Simulation summary

We ran transition-state theory on rev-vdW-DF2//r2SCAN+rVV10 (no better than guessing on published processes) on the initial uptake of tetraisopropoxohafnium with no inhibitor on bare tungsten(110) versus amorphous SiO₂, OH coverage 4.1 nm⁻² (precursor supplied at 10 Pa) (remark: this method missed its lab check on sticking probabilities; first steps on ideal surfaces, not a film's selectivity; one patch of a glass that a learned potential made; the slab has a lower form; this approach missed its lab check on selectivity; uptake on W(110) may be too high) and found that its log10 of the uptake rate ratio of W(110) to SiO₂ at 150 °C is 0.0, its log10 of the uptake rate ratio of W(110) to SiO₂ at 250 °C is 0.0 and its log10 of the uptake rate ratio of W(110) to SiO₂ at 350 °C is 0.2.